Simulation summary

ωB97M-V//PBE0-D3(BJ) gives the gas-phase reaction TiF2 → TiF + F a bond dissociation enthalpy (BDE) at 298 K of 617.5 kJ mol⁻¹, a ΔG<sub>r</sub> at 298 K and 1 bar of 582 kJ mol⁻¹, a ΔG<sub>r</sub> at 500 K and 1 bar of 557 kJ mol⁻¹ and a ΔG<sub>r</sub> at 700 K and 1 bar of 532 kJ mol⁻¹. r²SCAN + transition-state theory gives interstitial H in amorphous In-Ga-Zn oxide (In:Ga:Zn = 3:1:1) (remark: a learned potential made the glass; the activation energy is too high, to judge by measurements) an inter-sample standard deviation of the diffusivity activation energy, charge state +1, between 100 and 400 °C of 0.13 eV. HSE06 gives Fe<sub>Ga</sub> in wurtzite GaN (charge 0, spin 5/2, about C3v symmetry, nucleus: Ga with 4 N at 1.94 to 1.95 Å, 3.19 Å from the atom with the most spin, mean of 6 alike) (remark: the isotropic part lacks core polarization) an isotropic hf interaction constant a of ⁶⁹Ga of 6.26 MHz and a b(⁶⁹Ga) (axial hf term, A∥ = a + 2b) of 0.94 MHz. optB88-vdW//r²SCAN+rVV10 predicts that tricarbonyl(cycloheptatriene)molybdenum adsorbed on a full inhibitor layer of acetic acid (bound by AcOH + OH* → C2H3O2* + H2O; 5.4 per nm²) on amorphous Al2O3 with 7.2 OH per nm² (1.11 nm² cell) (remark: not checked against measurements; one patch of a glass that a learned potential made; the reference layer relaxed to a lower form; the slab has a lower form) has an energy change on adsorption of the intact molecule (negative if bound) of -0.88 eV. optB88-vdW//rev-vdW-DF2 predicts that the reaction AlH(CH3)2F* → AlH(CH3)2* + F* on Al-terminated Al3Ti(110) (remark: the same calculation in rev-vdW-DF2 missed its lab check) has a forward barrier E<sub>a</sub>,fwd, referenced to the adsorbed reactant of 0.51 eV. binary-encounter-Bethe (BEB) theory on Hartree-Fock orbitals with an ωB97M-V threshold gives gaseous GeF2(OH) (name: difluoro(hydroxo)germanium) (remark: not checked against measurements) a 12 eV total electron ionisation (EI) cross-section of 0.0771 Å², a 15 eV total electron ionisation (EI) cross-section of 0.240 Å², a 20 eV total electron ionisation (EI) cross-section of 0.981 Å², a 30 eV total electron ionisation (EI) cross-section of 2.91 Å², a 50 eV total electron ionisation (EI) cross-section of 4.93 Å² and a 70 eV total electron ionisation (EI) cross-section of 5.74 Å². transition-state theory on CCSD(T)//PBE0-D3(BJ) predicts that the gas-phase reaction BH2(iPr) → BH3 + propene (remark: not checked against measurements; the saddle lies below the separated products) has a decadic logarithm of k∞ in s⁻¹ at a temperature of 200 °C of 3.8, a decadic logarithm of k∞ in s⁻¹ at a temperature of 300 °C of 5.4 and a decadic logarithm of k∞ in s⁻¹ at a temperature of 400 °C of 6.5. r²SCAN+rVV10 predicts that the etch step (*Ge)2(*GeCl)SiCl + HCl(g) → (*Ge)2SiCl2 + *GeHCl (HCl breaking the Si-Ge dimer bond; Ge in place of three of the site's Si neighbours) on Si(100) 2×1 with both atoms of every dimer bearing one Cl (1.18 nm² slab cell) has a r(Si-Cl) at the TS, bond formed of 3.07 Å, a r(Ge-H) at the TS, bond formed of 1.83 Å, a r(Cl-H) at the TS, bond broken of 1.84 Å, a r(Si-Ge) at the TS, bond broken of 2.99 Å and a lower bound on the imaginary frequency of the transition state of 677 cm^-1. r²SCAN predicts that an O atom (bonded to 2 In and 1 Ga at 1.85 to 2.12 Å) in amorphous In-Ga-Zn oxide (In:Ga:Zn = 3:2:1) (defect-free, quenched sample 2) (remark: such values missed their lab check; a learned potential made the glass) has a nuclear quadrupole coupling constant C_Q of ¹⁷O of 4.28 MHz and an electric field gradient asymmetry parameter of 0.89. LDA on r²SCAN+rVV10 geometries gives a free-standing (101) film of 6 cation layers cut from tetragonal (P42/nmc) Hf0.5Zr0.5O2 (indexed on a 3.6 × 3.6 × 5.2 Å cell, Hf and Zr in alternate planes, bare, doped with 1 Ti for Hf per 45 Å² cell, dopants in the second cation layer) (remark: not checked against measurements) a solution energy with chemical potentials set by rutile TiO<sub>2</sub> and m-HfO<sub>2</sub> of 0.071 eV per Ti and a change in vacuum-level offset upon doping (face nearer the dopants minus far face) of 0.05 eV. r²SCAN predicts that interstitial O at the coincidence interface of tetragonal MoSi2(110) with Ta-terminated WC-type TaN(0001) (one solute atom per 0.71 nm², matched at 4:9 surface cells, rotated by 0.1°, TaN strained by 2.8% and 2.5%) (remark: not checked against measurements; an idealized interface, with no sites tried inside the TaN; the host has moments that may be an artifact; the conductor would break within itself first) has an E<sub>seg</sub>,FS (interstitial site in bulk MoSi<sub>2</sub>, solute on the TaN fracture surface, negative if favourable) of -7.02 eV. B3LYP-D4/C-PCM with no outer waters predicts that aqueous [RuO2F2(OH)]⁻ (trigonal bipyramidal, triplet) has an O–H bond length for the most positively charged H of 0.977 Å, a zero point energy E<sub>ZP</sub> of 61.3 kJ mol⁻¹ and a Ru coordination number of 5. HSE06 (relaxed in HSE06) predicts that H_i in a-Ga-Zn-O (Ga:Zn = 5:1) (simulation cell of 174 atoms, sample ID 3) (remark: a learned potential made the glass; the activation energy is too high, to judge by measurements) has an E<sub>m</sub> (long-range, from the deepest site), q = +1 of 1.51 eV. LAK on r²SCAN geometries gives an O atom (bonded to 1 In, 1 Ga and 2 Zn; 3.50 Å from the defect) at interstitial H (charge +1; as a hydroxyl; nearest metals Zn at 2.4 Å, Zn at 2.5 Å, In at 2.6 Å, In at 2.8 Å and Ga at 3.3 Å) in amorphous InGaZnO<sub>4</sub> generated with a cooling rate of 3 K/ps (remark: such values missed their lab check; a learned potential made the glass) a nuclear quadrupole coupling constant C_Q of ¹⁷O of 2.54 MHz. PBEsol + Landauer transport predicts that the symmetric tilt grain boundary (221)[1-10] of C11b-type WSi<sub>2</sub> (remark: the same calculation in r2SCAN missed its lab check on pure metals' clean boundaries; sensitive to the cell, as the crystal has few channels) has a RA product of 17.3 fΩ m², a mean electron reflectivity of 71.0 % and a specific Landauer conductance (per unit area) of 0.04111 ×10¹⁵ S/m². HSE06 gives Ta<sub>i</sub> in zinc-blende InP (F-43m) (remark: a lower state may be missing; spin-orbit coupling matters here, and is left out; less sure for a partly filled d or f shell; a charge may not be stable; an unsure finite-size correction; this method missed its lab check) a (+4/+5) defect level above the top of the valence band of 0.22 eV and a (+4/+5) defect level below the bottom of the conduction band of 1.20 eV. rev-vdW-DF2//r²SCAN+rVV10 gives the reaction H* + H* → H2(g) (recombinative desorption) at neighbouring atoms of two dimers in one row (Si-H and Ge-H) on H-passivated Si<sub>0.5</sub>Ge<sub>0.5</sub>(001)-(2×1) strained to the Si lattice constant (−2.0%) (in-plane supercell area 2.36 nm²) (remark: r2SCAN+rVV10 missed its lab check on barriers; one random arrangement of the alloy) a barrier height of 1.67 eV, a backward barrier from the adsorbed products of -0.18 eV and a max(E<sub>j</sub> − E<sub>i</sub>) over all states i and later states j of the reaction path, including the desorbed state of 1.93 eV. ωB97M-V//ωB97X-D3(BJ) predicts that the gas-phase dissociation Hf(OtBu)4⁻ → Hf(OtBu)3 + OtBu⁻ (remark: not checked against measurements; the ion is at best metastable) has a dissociation energy D_0 of 2.92 eV. HSE06 predicts that oxygen vacancy (V_O) close to the interface between amorphous HfO<sub>2</sub> and amorphous Al<sub>2</sub>O<sub>3</sub> (at a depth of 5.1 Å in amorphous Al<sub>2</sub>O<sub>3</sub> from interface 2, 3-fold coordinated by Al) (remark: one site in one model; not converged with the cell's size; a lower structure may be missing; this method missed its lab check) has an effective correlation energy U (negative for negative-U behavior), charge state +1 of -0.33 eV. rev-vdW-DF2 gives OH adsorbed on PtSi(011) with Si termination (axes b < a < c) (slab cell with a surface area of 1.58 nm²) (remark: not checked against measurements; lies above a mixture of thinner and denser layers in rev-vdW-DF2) an average formation energy per adsorbed species at 2.5 per square nanometre, relative to H<sub>2</sub>O and H<sub>2</sub> in the gas phase of -1.51 eV. ωB97M-V//ωB97X-D3(BJ) gives dissociative electron capture by gaseous IrO<sub>2</sub> to give IrO + O⁻ (remark: not checked against measurements; unsure, as CCSD(T) disagrees; includes a large, rough spin-orbit shift; a ground state's spin is unsure) a minimum energy thermochemically required for the reaction at 0 K of 3.76 eV. r²SCAN+rVV10 predicts that HfO<sub>2</sub> in the tetragonal P42/nmc structure with In replacing 6.25% of the cations, charge-balanced by vacancies on 1.56% of the O sites (cell and ions relaxed to zero stress, single Hf<sub>30</sub>In<sub>2</sub>O<sub>63</sub> SQS cell) (remark: not checked against measurements; the tetragonal cell is distorted, and is tetragonal only on average) has a bulk modulus (Voigt–Reuss–Hill average) of 197 GPa and a Hill-averaged shear modulus of 75 GPa. r²SCAN+rVV10 predicts that an inhibitor layer of ethanol (bound by EtOH → C2H5O* + ½ H2) on bare Cu(111) (1.48 nm² cell, 0.7 molecules per nm²) has an average oxygen–copper distance for the bonds that attach the adsorbate to the surface of 1.99 Å, a mean Bader charge of the largest adsorbed fragment of a molecule of -0.58 e and a change in the cell's dipole moment from the uninhibited surface (positive if its positive end points outward) of 0.33 e Å. r²SCAN gives polar orthorhombic (Pca21) HfO2 with Ti on 6.25% of the cation sites ((111) film at +1% biaxial strain, one quasi-random Hf30Ti2O64 cell, single domain, axis 1 the long one and 3 along the polarization as counted from fluorite) (remark: not checked against measurements) an elastic stiffness constant C<sub>44</sub> of 89 GPa, an elastic stiffness constant C<sub>55</sub> of 68 GPa and an elastic stiffness constant C<sub>66</sub> of 120 GPa. r²SCAN gives a Ga atom (bonded to 5 O; 3.89 Å from the defect) at an O vacancy holding one H (charge +1; as H on metal; the missing O was bonded to 3 Ga; nearest metals Ga at 1.9 Å, Ga at 2.3 Å, Ga at 2.3 Å, Zn at 2.5 Å and Ga at 3.4 Å) in amorphous In-Ga-Zn oxide (In:Ga:Zn = 1:2:1) (remark: not checked against measurements; a learned potential made the glass; without the cell's charged background, about 0.2 eV higher per unit of positive charge; with the core hole its sign may differ) an initial-state Ga 1s binding energy relative to the average for gallium in the defect-free film of -0.01 eV and a Ga 1s binding energy shift without final-state effects, relative to the same atom in the absence of the defect of -0.06 eV. r²SCAN+rVV10 with HSE06 band edges predicts that P on Mo's site in 2H-MoS2 (P63/mmc) (remark: this method missed its lab check on levels) has an E<sub>ZPL</sub> (electron capture, initial charge 0) of 1.06 eV, a structural relaxation energy after a defect of charge 0 captures an electron of 0.05 eV and a PL FWHM (300 K, electron capture, initial charge 0) of 0.12 eV. ωB97X-D3(BJ) predicts that gaseous CF3SO3H (name: trifluoromethanesulfonic acid) has a vibrational zero-point energy of 1.092 eV. ωB97M-V/SMD//B3LYP-D4 gives the splitting of the silicon model compound Si(SiH<sub>3</sub>)<sub>2</sub>(OH)-SiH<sub>3</sub> at the Si-Si bond by the HF<sub>2</sub>⁻ anion in water (3 extra explicit H2O, [etchant] = 1 M, associative pathway) (remark: this method missed its lab check; no saddle was found, so a constrained structure stands in for it) an electronic energy of TS2 (Si–Si bond cleavage) relative to separated reactants of 14.6 kJ mol⁻¹. r²SCAN + Boltzmann transport with a constant relaxation time predicts that L12 ZnPt<sub>3</sub> (Pm-3m) (relaxed using the r2SCAN functional) (remark: this method missed its lab check on Hall coefficients for a constant mean free path) has an ordinary R<sub>H</sub> at 295 K (low-field limit, negative if electron-like) of 0.763 ×10⁻¹⁰ m³/C. r²SCAN with HSE06 band edges gives W<sub>i</sub> in ordered In<sub>0.125</sub>Al<sub>0.875</sub>N (Cm) (ordered alloy) (remark: a lower state may be missing; an unsure finite-size correction) an E<sub>ZPL</sub> (electron capture, initial charge +3) of 2.43 eV, a structural relaxation energy after a defect of charge +3 captures an electron of 0.58 eV, a mean energy of the phonons coupled to electron capture by a center of charge +3 of 79 meV, a lower-bound Huang-Rhys factor for capture of an electron by the defect with charge +3 of 7.4, a classical energy barrier to non-radiative electron capture by the defect in charge state +3 of 1.48 eV and a PL FWHM (300 K, electron capture, initial charge +3) of 0.53 eV. r²SCAN + transition-state theory with a kT/h prefactor predicts that an O vacancy near the interface of amorphous ZrO2 on amorphous SiO2 (2.0 Å into the amorphous ZrO2 from interface 1, total charge +1, reaction: H in the O vacancy → the vacancy + H on a nearby anion) (remark: one path at one site in one model; not checked against measurements) has a log10 k<sub>f</sub> (k<sub>f</sub> in s⁻¹, ZPE-corrected) at 125 °C of -21.2 and a log10 k<sub>f</sub> (k<sub>f</sub> in s⁻¹, ZPE-corrected) at 400 °C of -7.1. rev-vdW-DF2 on r²SCAN+rVV10 geometries predicts that the reaction Si-CH3 + HCl → Si-Cl + CH4 of one molecule with one Si-CH3 bond in amorphous hydrogenated silicon carbide (a-SiC:H) containing 42 at.% hydrogen (Si<sub>40</sub>C<sub>44</sub>H<sub>60</sub> model) (average of 3 typical bonds) (remark: barely checked against measurements; the glass is a bond-switching model; probably about 0.2 eV too low, to judge by coupled cluster on molecules; at some sites a higher saddle may lie on the way) has a saddle-point energy (isolated molecule + pristine glass taken as zero) of 1.35 eV and an E<sub>a</sub> (from the molecule's lowest state next to the bond) of 1.16 eV.